Compound, Case, Theory, Remark, "Arrhenius activation energy Ea,f of the forward step, T = 250 °C [eV]", log10(kf/s⁻¹) at 250 °C, log10(k_−1/s⁻¹) for the reverse step at 250 °C
amorphous HfO2 surface bearing 6.7 OH groups per nm², "reaction C2H6ClOSi* + H* → C2H7ClOSi at a full inhibitor layer of dichlorodimethylsilane (bound by SiMe2Cl2 + H* → SiC2H6Cl* + HCl; 3.3 per nm²), 1.19 nm² cell", transition-state theory on ωB97M-V//r²SCAN+rVV10, r2SCAN+rVV10 missed its lab check on layers' densities and losses; one patch of a glass that a learned potential made; the saddle may be that of another motion, 0.81, 6.1, 11.3